First-principles data

Task: estimate the r2SCAN result for BaAl4S7 in Pmn21.
Answer: bulk modulus B_0 35 GPa

Q: What does r2SCAN+U give for SrCa3V4O12 in Pm?
A: The bulk modulus B_0 is 181 GPa.